binary-encounter-Bethe (BEB) theory on G0W0 levels//ωB97X-D3(BJ) predicts that gaseous Ta(tBu)Cl4 (name: (tert-butyl)tetrachlorotantalum) (remark: not checked against measurements) has a total electron ionization cross section at 100 eV of 28.7 Å², a total electron ionization cross section at 200 eV of 22.3 Å², a total electron ionization cross section at 500 eV of 12.8 Å² and a total electron ionization cross section at 1000 eV of 7.72 Å².
binary-encounter-Bethe (BEB) theory on G0W0 levels//ωB97X-D3(BJ) gives gaseous MnCl2 (name: manganese dichloride) (remark: not checked against measurements) a total electron ionization cross section at 100 eV of 9.94 Å², a total electron ionization cross section at 200 eV of 8.01 Å², a total electron ionization cross section at 500 eV of 4.83 Å² and a total electron ionization cross section at 1000 eV of 2.97 Å².
binary-encounter-Bethe (BEB) theory on G0W0 levels//ωB97X-D3(BJ) predicts that gaseous LaCl3 (name: lanthanum trichloride) (remark: not checked against measurements) has a total electron ionization cross section at 100 eV of 15.1 Å², a total electron ionization cross section at 200 eV of 11.5 Å², a total electron ionization cross section at 500 eV of 6.52 Å² and a total electron ionization cross section at 1000 eV of 3.89 Å².
binary-encounter-Bethe (BEB) theory on G0W0 levels//ωB97X-D3(BJ) gives gaseous GeF(NH2) (name: amidofluorogermanium) (remark: not checked against measurements) a total electron ionization cross section at 100 eV of 7.08 Å², a total electron ionization cross section at 200 eV of 5.79 Å², a total electron ionization cross section at 500 eV of 3.50 Å² and a total electron ionization cross section at 1000 eV of 2.14 Å².
binary-encounter-Bethe (BEB) theory on G0W0 levels//ωB97X-D3(BJ) predicts that gaseous Si(OH)(OtBu)3 (name: tris(tert-butoxy)(hydroxy)silane) (remark: not checked against measurements) has a total electron ionization cross section at 100 eV of 43.9 Å², a total electron ionization cross section at 200 eV of 35.3 Å², a total electron ionization cross section at 500 eV of 20.9 Å² and a total electron ionization cross section at 1000 eV of 12.7 Å².
binary-encounter-Bethe (BEB) theory on G0W0 levels//ωB97X-D3(BJ) predicts that gaseous GeCl3I (name: trichloroiodogermane) (remark: not checked against measurements) has a total electron ionization cross section at 100 eV of 16.9 Å², a total electron ionization cross section at 200 eV of 12.7 Å², a total electron ionization cross section at 500 eV of 7.12 Å² and a total electron ionization cross section at 1000 eV of 4.23 Å².
binary-encounter-Bethe (BEB) theory on G0W0 levels//ωB97X-D3(BJ) gives gaseous Sc(vinyl)Cl2 (name: dichloro(vinyl)scandium) (remark: not checked against measurements) a total electron ionization cross section at 100 eV of 15.0 Å², a total electron ionization cross section at 200 eV of 11.6 Å², a total electron ionization cross section at 500 eV of 6.73 Å² and a total electron ionization cross section at 1000 eV of 4.05 Å².
binary-encounter-Bethe (BEB) theory on G0W0 levels//ωB97X-D3(BJ) predicts that gaseous RhBr2 (name: rhodium dibromide) (remark: not checked against measurements) has a total electron ionization cross section at 100 eV of 13.6 Å², a total electron ionization cross section at 200 eV of 10.5 Å², a total electron ionization cross section at 500 eV of 6.12 Å² and a total electron ionization cross section at 1000 eV of 3.70 Å².
binary-encounter-Bethe (BEB) theory on G0W0 levels//ωB97X-D3(BJ) predicts that gaseous SiCl3(OSiMe3) (name: trichloro(trimethylsiloxy)silane) (remark: not checked against measurements) has a total electron ionization cross section at 100 eV of 25.5 Å², a total electron ionization cross section at 200 eV of 19.9 Å², a total electron ionization cross section at 500 eV of 11.5 Å² and a total electron ionization cross section at 1000 eV of 6.91 Å².
binary-encounter-Bethe (BEB) theory on G0W0 levels//ωB97X-D3(BJ) predicts that gaseous Si(O)HMe (name: hydrido(methyl)oxosilicon) (remark: not checked against measurements) has a total electron ionization cross section at 100 eV of 8.03 Å², a total electron ionization cross section at 200 eV of 6.40 Å², a total electron ionization cross section at 500 eV of 3.76 Å² and a total electron ionization cross section at 1000 eV of 2.28 Å².
binary-encounter-Bethe (BEB) theory on G0W0 levels//ωB97X-D3(BJ) predicts that gaseous GeMe3(O2CH) (name: (formato)trimethylgermane) (remark: not checked against measurements) has a total electron ionization cross section at 100 eV of 17.5 Å², a total electron ionization cross section at 200 eV of 14.1 Å², a total electron ionization cross section at 500 eV of 8.34 Å² and a total electron ionization cross section at 1000 eV of 5.07 Å².
binary-encounter-Bethe (BEB) theory on G0W0 levels//ωB97X-D3(BJ) predicts that gaseous SiFBr3 (name: tribromofluorosilane) (remark: not checked against measurements) has a total electron ionization cross section at 100 eV of 14.7 Å², a total electron ionization cross section at 200 eV of 11.4 Å², a total electron ionization cross section at 500 eV of 6.53 Å² and a total electron ionization cross section at 1000 eV of 3.92 Å².
binary-encounter-Bethe (BEB) theory on G0W0 levels//ωB97X-D3(BJ) predicts that gaseous GeF3 (name: trifluorogermyl radical) (remark: not checked against measurements) has a total electron ionization cross section at 100 eV of 6.21 Å², a total electron ionization cross section at 200 eV of 5.60 Å², a total electron ionization cross section at 500 eV of 3.66 Å² and a total electron ionization cross section at 1000 eV of 2.32 Å².
binary-encounter-Bethe (BEB) theory on G0W0 levels//ωB97X-D3(BJ) predicts that gaseous Ge(CH2SiMe3)Cl3 (name: trichloro(trimethylsilylmethyl)germane) (remark: not checked against measurements) has a total electron ionization cross section at 100 eV of 27.6 Å², a total electron ionization cross section at 200 eV of 21.1 Å², a total electron ionization cross section at 500 eV of 12.1 Å² and a total electron ionization cross section at 1000 eV of 7.21 Å².